At the SevenNet-0 (machine-learned potential) level, AgAuC4K2 in Pmmm shows an E_mix (ref. KAgC2 and KAuC2, both P42/mmc) of -0.327 meV atom⁻¹.